DFT results

r²SCAN predicts that cadmium replacing palladium (site 1 of 6) in Co4Pd3 in P3m1, no. 156 (Cd doping level: 16.7%) has a DOS within ~0.4 eV of E_F of 0.826 states/eV per atom, a near-E_F spin polarization of -66.42 %, a total magnetization of the cell of 17.17 Bohr magnetons and a largest on-site spin moment of 2.185 Bohr magnetons.

HISS predicts that Se substituting for P in BaIrP in P213 (1 in 8) has a DOS within ~0.4 eV of E_F of 0.184 states/eV per atom.

DFT-LDA gives AuCuAgIn4 in P1, no. 1 a DOS within ~0.4 eV of E_F of 0.382 states/eV per atom.

r²SCAN gives LaGd3Cd12 in P-6m2 a DOS within ~0.4 eV of E_F of 0.550 states/eV per atom, a near-E_F spin polarization of -7.20 %, a largest on-site spin moment of 7.278 Bohr magnetons and an E_mix (ref. GdCd3 and LaCd3, both P63/mmc) of 5.826 meV atom⁻¹.

GGA-PBEsol gives CaYZn4 in Immm a DOS within ~0.4 eV of E_F of 0.623 states/eV per atom.

r²SCAN predicts that zirconium replacing tungsten in ordered W0.5Mo0.5GeSi in Amm2, no. 38 (sublattice concentration 1/6) has a DOS within ~0.4 eV of E_F of 0.225 states/eV per atom.

TASK gives RhAuCuZn in F-43m, no. 216 a DOS within ~0.4 eV of E_F of 0.257 states/eV per atom.

r²SCAN predicts that CaCu2Al in P6_3/mmc, no. 194 (remark: doubtful) has a DOS within ~0.4 eV of E_F of 0.433 states/eV per atom.

LAK gives antimony replacing tin in Ti2Sn in P6_3/mmc, no. 194 (Sb doping level: 25%) a DOS within ~0.4 eV of E_F of 0.917 states/eV per atom.

GGA-PBEsol gives tantalum replacing niobium in Zr3NbN4 in R-3m, no. 166 (sublattice concentration 1/4) a DOS within ~0.4 eV of E_F of 0.362 states/eV per atom.

optB88-vdW gives In substituting for Ir in VIr3 in Pm-3m (1 in 24) a DOS within ~0.4 eV of E_F of 0.737 states/eV per atom.

r2SCAN+rVV10 predicts that bismuth replacing sulfur in V2CS2 in R-3m, no. 166 (sublattice concentration 1/14) has a DOS within ~0.4 eV of E_F of 0.387 states/eV per atom.

v2-sregTM predicts that Zn3Ga2Ge3N8 in Cmm2, no. 35 has a DOS within ~0.4 eV of E_F of 0.038 states/eV per atom.

AM05 predicts that Ba substituting for Sr in Sr3Pt4Zn4 in I-43m (16.7% Ba) has a DOS within ~0.4 eV of E_F of 0.362 states/eV per atom.

GGA-PBEsol predicts that Nb2TaMo2W4 in C2/m, no. 12 has a DOS within ~0.4 eV of E_F of 0.476 states/eV per atom and an E_mix (ref. Nb2TaW6 and Nb2TaMo6, both C2/m) of -0.371 meV atom⁻¹.

GGA-PBEsol predicts that a neutral Pd vacancy in Ba2Pd6GaAs in R-3m (30-atom cell) has a DOS within ~0.4 eV of E_F of 0.353 states/eV per atom.

HSE gives TiNi5Si in P4/mmm, no. 123 a DOS within ~0.4 eV of E_F of 0.244 states/eV per atom.

DFT-LDA gives a neutral titanium monovacancy (7-fold site) in ordered Zr0.5Ti0.5Si0.5Ge0.5 in Pm, no. 6 (supercell of 32 atoms) a DOS within ~0.4 eV of E_F of 0.461 states/eV per atom.

HISS predicts that a neutral molybdenum monovacancy in Mo3Se3I in R-3, no. 148 (supercell of 28 atoms) (remark: doubtful: the average over energy may be far from the value at the Fermi level itself, and can even change the other way) has a DOS within ~0.4 eV of E_F of 0.160 states/eV per atom.

HSE12 gives lithium replacing silver in BaAg2 in Cmmm, no. 65 (sublattice concentration 1/16) (remark: doubtful) a DOS within ~0.4 eV of E_F of 0.336 states/eV per atom.

GGA-PBEsol predicts that Ce4B3C5 in Pmm2 has a DOS within ~0.4 eV of E_F of 0.758 states/eV per atom.

GGA-PBEsol predicts that ordered Ba0.5Ca1.5SrFeO6 in P-4, no. 81 (remark: doubtful) has a DOS within ~0.4 eV of E_F of 0.412 states/eV per atom and a near-E_F spin polarization of -43.54 %.

GGA-PBEsol gives Zr4C3P in P6_3/mmc, no. 194 a DOS within ~0.4 eV of E_F of 0.235 states/eV per atom.

HSE predicts that a neutral selenium monovacancy (next to 3 Cd and 3 Mg) in MgCd2Sn2Se5 in Cm, no. 8 (supercell of 30 atoms) has a DOS within ~0.4 eV of E_F of 0.018 states/eV per atom.

GGA-PBEsol predicts that a neutral silver monovacancy (site 1 of 4) in Ag9Zn2Al in P4/mmm, no. 123 (supercell of 24 atoms) (remark: doubtful) has a DOS within ~0.4 eV of E_F of 0.272 states/eV per atom.

HSE12s gives a neutral zirconium monovacancy (15-fold site) in Zr3AlO in Cmcm, no. 63 (supercell of 30 atoms) a DOS within ~0.4 eV of E_F of 0.511 states/eV per atom.

r²SCAN gives ordered Hf0.5Zr1.5TaWSi2 in Pm, no. 6 a DOS within ~0.4 eV of E_F of 0.265 states/eV per atom and an E_mix (ref. Hf2TaWSi2 and Zr2TaWSi2, both Pmn21) of 0.377 meV atom⁻¹.

r2SCAN+SOC gives molybdenum replacing zirconium (14-fold site) in Zr5Si3 in Fmmm, no. 69 (sublattice concentration 1/20) a DOS within ~0.4 eV of E_F of 0.847 states/eV per atom.

r²SCAN gives hafnium replacing lanthanum (14-fold site) in La6RhTe2 in P31m, no. 157 (sublattice concentration 1/18) a DOS within ~0.4 eV of E_F of 1.007 states/eV per atom.

GGA-PBEsol predicts that SrLa2Ag2Al7 in C2/m has a DOS within ~0.4 eV of E_F of 0.442 states/eV per atom.

DFT-LDA gives cadmium replacing gold in Zr2AuAg in I4/mmm, no. 139 (sublattice concentration 1/8) a DOS within ~0.4 eV of E_F of 0.958 states/eV per atom.

GGA-PBEsol gives a neutral molybdenum-on-aluminum antisite (next to 7 Al, 3 Cu and 2 Mo) in TaMoCuAl8 in Cm, no. 8 (supercell of 33 atoms) a DOS within ~0.4 eV of E_F of 0.351 states/eV per atom.